Simulation summary

NaLiPt4Al8 (P-3m1)
functional: r2SCAN
mean atomic volume: 17 Å^3/atom

CdZn3TeSe3 (R3m)
functional: r²SCAN+rVV10
mean atomic volume: 25 Å^3/atom

HgBe3Te4 (I-42m)
functional: r²SCAN+rVV10
mean atomic volume: 25 Å^3/atom

Ag16Cd7MoSi8Te8Se24 (Cm)
functional: r²SCAN+rVV10
mean atomic volume: 26 Å^3/atom

Y2Th4SnSe12 (Pm)
functional: r²SCAN+rVV10
mean atomic volume: 26 Å^3/atom

Cu2SiSe3 (Imm2)
functional: r2SCAN
mean atomic volume: 21 Å^3/atom

K3LuF6 (Ia-3)
functional: r²SCAN+rVV10
mean atomic volume: 19 Å^3/atom

RuBe2H6 (C2/m)
functional: r2SCAN
mean atomic volume: 8 Å^3/atom

Cs2PdSi5S12 (I4/mcm)
functional: r2SCAN
mean atomic volume: 32 Å^3/atom

Y2Mg3Pb3 (P63/mcm)
functional: r2SCAN
mean atomic volume: 28 Å^3/atom

HoCu4Ag (F-43m)
functional: r2SCAN
mean atomic volume: 15 Å^3/atom

AlAsS3 (C2/m)
functional: r²SCAN+rVV10
mean atomic volume: 22 Å^3/atom

Ba2SrB6S12 (R-3)
functional: r2SCAN
mean atomic volume: 24 Å^3/atom

Co47Si23BH (Pm)
functional: r2SCAN
mean atomic volume: 10 Å^3/atom

Zr4Co7Sn4 (P-43m)
functional: r2SCAN
mean atomic volume: 16 Å^3/atom

ZnAl (R-3m)
functional: r2SCAN
mean atomic volume: 15 Å^3/atom

Cu16CdGa15Se16S15At (P1)
functional: PBEsol
mean atomic volume: 20 Å^3/atom

K2Na2TlHg2VS8 (P222)
functional: r²SCAN+rVV10
mean atomic volume: 26 Å^3/atom

La7AcZr6N14 (R-3)
functional: r2SCAN
mean atomic volume: 15 Å^3/atom

LiCaMg4Cr4Si5O20(AsO4) (C2)
functional: r²SCAN+U
mean atomic volume: 10 Å^3/atom

Fe3Ge4As3 (Im-3m)
functional: r2SCAN
mean atomic volume: 14 Å^3/atom

Ti4Au2Al3 (I4/mmm)
functional: r2SCAN
mean atomic volume: 16 Å^3/atom

Nb6PdAu (Pm-3)
functional: r2SCAN
mean atomic volume: 18 Å^3/atom

Ge2TeSe3 (C2)
functional: r²SCAN+rVV10
mean atomic volume: 29 Å^3/atom